Computed values

compound & symmetry & functional & remark & ω_max(Γ) [cm^-1] \\
\hline
HfO₅W & I4mm & SevenNet-l3i5 (machine-learned potential) & without LO-TO splitting & 975 \\